DFT results

Formula	Space group	Method	Result
monoclinic ReF5	#15	r2SCAN+rVV10	ΔE to next VB (same spin) 0.03 eV
tetragonal Ba5SiAt4	#87	r2SCAN+rVV10	abs. cross section per particle volume (small sphere in water, 400–700 nm) 21 μm²/μm³; abs. cross section per particle volume (small sphere in water, 700–1350 nm) 14 μm²/μm³